Computed values

MgRhSn3 [C2/m] was studied in r2SCAN, where its calculated Eg^SOC equals 0.00 eV.

Within HSE06, NiPdTe2 [P-1] is found to have a calculated Eg^SOC of 0.00 eV.

Na4Sm3BiSe8 [R-3m] was studied in r2SCAN+rVV10 (remark: 4f levels left out), where its calculated Eg^SOC equals 2.17 eV.

Ag2AuZn6 [C2/c] was studied in r2SCAN, where its calculated Eg^SOC equals 0.00 eV.

TiNb2Bi [Cmcm] was studied in r2SCAN, where its calculated Eg^SOC equals 0.00 eV.

Within r2SCAN, La2CoPt3Ge4 [P-4m2] is found to have a calculated Eg^SOC of 0.00 eV.

Within HSE06, BaLaI4 [C2/c] is found to have a calculated Eg^SOC of 0.00 eV.

Within r2SCAN, La3CuAu2In3 [P-62m] is found to have a calculated Eg^SOC of 0.00 eV.

Within r2SCAN, Mg3Ni2Sn3 [Cmcm] is found to have a calculated Eg^SOC of 0.00 eV.

K3PbCu2F9 [P-3m1] was studied in r2SCAN, where its calculated Eg^SOC equals 0.00 eV.

Ti4TaIn [C2/m] was studied in r2SCAN, where its calculated Eg^SOC equals 0.00 eV.

Within r2SCAN+rVV10, CaPdSb2 [Cmcm] is found to have a calculated Eg^SOC of 0.00 eV.

Within HSE06, Pd2PtPb [P4/mmm] is found to have a calculated Eg^SOC of 0.00 eV.

Ca3Cu2Sn3 [Cmcm] was studied in r2SCAN, where its calculated Eg^SOC equals 0.00 eV.

Within r2SCAN, La2Pt6SiB [I4mm] is found to have a calculated Eg^SOC of 0.00 eV.

Within r2SCAN, Pd2AuTe3 [P-3m1] is found to have a calculated Eg^SOC of 0.00 eV.